DFT results

With r2SCAN+rVV10, we obtain for a Si atom (in H8NSi3; bonded to 3 H and N; Si-N 1.80 Å) of reacted trisilylamine (split into H8NSi3 (on O and Zn) and H (on Ga)) on bare, unpassivated amorphous InGaZnO$_4$ (coverage 0.86 per nm²) (remark: one small patch, and a learned potential made the glass; other products may be lower) a d_Si-H of 1.48 angstrom and a height relative to the topmost heavy atom of the surface before adsorption of 1.1 angstrom.